{"compound": "MgY2Ni9", "space_group": "C2/m", "system": "substitutional hafnium on the yttrium site, sublattice concentration 1/6", "method": "r2SCAN meta-GGA", "density of states within about 0.4 eV of the Fermi level [states/eV per atom]": 0.804, "spin polarisation near the Fermi level [%]": -36.09, "net spin moment of the cell [μB]": 6.687, "largest spin moment on one atom [μB]": 0.421}
{"compound": "Sc2CoAl8", "space_group": "P4/mmm", "system": "neutral Al interstitial, 33-atom cell", "method": "DFT (PBEsol)", "density of states within about 0.4 eV of the Fermi level [states/eV per atom]": 0.375}
{"compound": "SrCu7O12", "space_group": "Im-3", "system": "neutral copper vacancy (4-fold site), simulation box of 40 atoms", "method": "vdW-DF3-opt1", "density of states within about 0.4 eV of the Fermi level [states/eV per atom]": 0.671}
{"compound": "TaSi7C8", "space_group": "Cm", "system": "neutral silicon vacancy (site 6 of 7), simulation box of 32 atoms", "method": "GFN1-xTB (tight binding)", "density of states within about 0.4 eV of the Fermi level [states/eV per atom]": 0.274}
{"compound": "Nb4Mo3Ru7", "space_group": "P2/m", "system": "Ta substituting for Mo (8-fold site), 1 in 6", "method": "r2SCAN+SOC", "density of states within about 0.4 eV of the Fermi level [states/eV per atom]": 0.618}
{"compound": "Y3SeS2", "space_group": "P-3m1", "method": "DFT-LDA", "density of states within about 0.4 eV of the Fermi level [states/eV per atom]": 0.454}
{"compound": "CaMnIn4Se8", "space_group": "R3m", "system": "Si substituting for In (6-fold site), 1 in 8", "method": "rMS-RPBEl", "density of states within about 0.4 eV of the Fermi level [states/eV per atom]": 0.141, "spin polarisation near the Fermi level [%]": 10.68, "net spin moment of the cell [μB]": 9.858, "largest spin moment on one atom [μB]": 4.322}
{"compound": "Hf3Ge", "space_group": "P1", "system": "neutral Hf vacancy (next to 4 Ge), 32-atom cell", "method": "HSE03", "density of states within about 0.4 eV of the Fermi level [states/eV per atom]": 0.731}
{"compound": "WC-type MoN", "space_group": "P-6m2", "system": "substitutional lanthanum on the molybdenum site, 25% La doping", "method": "HSE06 hybrid DFT", "density of states within about 0.4 eV of the Fermi level [states/eV per atom]": 0.249}
{"compound": "NaPd3Si2", "space_group": "Imm2", "method": "DFT (PBEsol)", "density of states within about 0.4 eV of the Fermi level [states/eV per atom]": 0.245}
{"compound": "Ag3Cu2NiSn2", "space_group": "P-4m2", "system": "Au substituting for Ni, 1 in 4", "method": "HSE06 hybrid DFT", "density of states within about 0.4 eV of the Fermi level [states/eV per atom]": 0.257}
{"compound": "HfTi4NbN6", "space_group": "P4mm", "method": "N12", "density of states within about 0.4 eV of the Fermi level [states/eV per atom]": 0.435}
{"compound": "PtTa2Se6", "system": "atomically thin sheet", "method": "r2SCAN+D3(BJ)-ATM", "density of states within about 0.4 eV of the Fermi level [states/eV per atom]": 0.158}
{"compound": "La3Cu2BiO8", "space_group": "P4mm", "system": "substitutional lithium on the copper site (site 1 of 2), sublattice concentration 1/4", "method": "DFT (PBEsol)", "remark": "doubtful: the average over energy may be far from the value at the Fermi level itself, and can even change the other way", "density of states within about 0.4 eV of the Fermi level [states/eV per atom]": 0.244}
{"compound": "Au4Cu", "space_group": "I4/mmm", "system": "substitutional platinum on the gold site (next to 8 Au and 4 Cu), sublattice concentration 1/20", "method": "r2SCAN+SOC", "remark": "doubtful: the k-mesh, or the interpolation on it, may be too coarse", "density of states within about 0.4 eV of the Fermi level [states/eV per atom]": 0.267}
{"compound": "TiNb14Al", "space_group": "P4/mmm", "method": "r2SCAN+SOC", "density of states within about 0.4 eV of the Fermi level [states/eV per atom]": 1.181}
{"compound": "Cu3Au-type Pt3In", "system": "substitutional copper on the indium site, sublattice concentration 1/8", "method": "r2SCAN meta-GGA", "density of states within about 0.4 eV of the Fermi level [states/eV per atom]": 0.740}
{"compound": "SnGe6", "space_group": "R-3m", "system": "neutral antisite germanium on the tin sublattice, simulation box of 42 atoms", "method": "r2SCAN meta-GGA", "density of states within about 0.4 eV of the Fermi level [states/eV per atom]": 0.037}
{"compound": "Pt3In7", "space_group": "Im-3m", "method": "DFT (PBEsol)", "density of states within about 0.4 eV of the Fermi level [states/eV per atom]": 0.246}
{"compound": "IrSn", "space_group": "P-3m1", "system": "substitutional tantalum on the tin site, sublattice concentration 1/18", "method": "MS-B86bl", "density of states within about 0.4 eV of the Fermi level [states/eV per atom]": 0.415}
{"compound": "La8GeSe7", "space_group": "I4/mmm", "system": "substitutional sulfur on the selenium site (site 2 of 2), sublattice concentration 1/14", "method": "HISS", "density of states within about 0.4 eV of the Fermi level [states/eV per atom]": 0.410}
{"compound": "BaSr5Mg4", "space_group": "P4/mmm", "system": "neutral strontium self-interstitial, simulation box of 40 atoms", "method": "DFT (PBEsol)", "density of states within about 0.4 eV of the Fermi level [states/eV per atom]": 1.011}
{"compound": "Fe3Co3Ni4", "space_group": "P3m1", "method": "MS0", "density of states within about 0.4 eV of the Fermi level [states/eV per atom]": 0.747, "spin polarisation near the Fermi level [%]": -55.07, "largest spin moment on one atom [μB]": 2.685}
{"compound": "Nb3Te4", "space_group": "P63/m", "system": "substitutional sodium on the niobium site, sublattice concentration 1/18", "method": "DFT-LDA", "density of states within about 0.4 eV of the Fermi level [states/eV per atom]": 0.469}